| formula | system | theory | remark | result |
|---|---|---|---|---|
| manganese-doped ZrO2 in the polar Pca2_1 phase, Mn on 3.12% of cation sites with compensating V_O on 1.56% of O sites | unstressed, one Zr31MnO63 SQS, +P to −P along the lowest unconstrained path located, 32 f.u. switched | PBEsol | not checked against measurements | polarization switching barrier 29.8 meV per formula unit |
| neodymium-doped HfO2 in the polar Pca2_1 phase, Nd on 6.25% of cation sites with compensating V_O on 1.56% of O sites | unstressed, one Hf30Nd2O63 SQS, +P to −P along the lowest unconstrained path located, 32 f.u. switched | r²SCAN | not checked against measurements | polarization switching barrier 52.0 meV per formula unit |
| polar orthorhombic (Pca21) Hf0.5Zr0.5O2 with La on 6.25% of the cation sites and compensating vacancies on 1.56% of the O sites | (111) film at +2% biaxial strain, one quasi-random Hf15Zr15La2O63 cell, uniform polarization reversal with the polar and spacer layers swapping roles | HSE06 on r2SCAN+rVV10 geometries | not checked against measurements | polarization switching barrier 22.0 meV per formula unit |
| barium-doped ZrO2 in the polar Pca2_1 phase, Ba on 6.25% of cation sites with compensating V_O on 3.12% of O sites | fully relaxed, one Zr30Ba2O62 SQS, uniform shift-across (SA) switching path through Pbcm, O passing through the cation planes | r2SCAN+rVV10 | not checked against measurements | polarization switching barrier 112.9 meV per formula unit; reaction energy of polarization switching, E_final − E_initial, without dopant rearrangement 0.1 meV per formula unit; spontaneous polarization P_s (half the switched charge along c) 59.8 μC/cm² |